Simulation summary

r2SCAN+rVV10 predicts that CaYbAt4 in P2/m has a formation energy per atom of -1.53 eV/atom.

r2SCAN+rVV10 predicts that LiTeO2Br in P21/m has a formation energy per atom of -1.38 eV/atom.

r²SCAN predicts that Nd3IrO7 in P21/c has a formation energy per atom of -2.81 eV/atom.

r²SCAN gives Ba5Ag2AuO in Cmc21 a formation energy per atom of -0.87 eV/atom.